Simulation summary

HSE run on MnSbTe (P3m1), sheet, 2 layers (remark: doubtful) finished: electron work function = 5.16 eV
r²SCAN run on CaMn2NP (Cmcm), (100) surface, 3.6 Å film finished: electron work function = 3.19 eV
MS1 run on La2AsSe (I41/amd), (001) surface, 9.1 Å film finished: electron work function = 2.65 eV
r2SCAN+SOC run on ordered Ta0.5Nb0.5C(001) surface (No. 141), 4.4 Å thick (remark: doubtful) finished: electron work function = 3.23 eV